ordered In0.25Al0.75As [P-43m], vanadium dopant on an In site, an ordered alloy
functional: DFT (r2SCAN)
Bader charge of the V atom in charge state +1: 1.29 e
Bader charge of the V atom in charge state 0: 1.25 e
Bader charge of the V atom in charge state -1: 1.12 e